Computed values

According to r2SCAN, an O atom (bonded to 2 In, 1 Ga and 1 Zn at 2.09 to 2.18 Å) in InGaZnO4 in the amorphous state (pristine, quenched model 2) (remark: such values missed their lab check; a learned potential made the glass) has a ¹⁷O quadrupole coupling constant (C_Q) of -2.30 MHz and a η_Q of 0.69.